Simulation summary

According to DSH, trigonal CsZnGaF6 [P312] has a calculated smallest direct gap of 11.98 eV.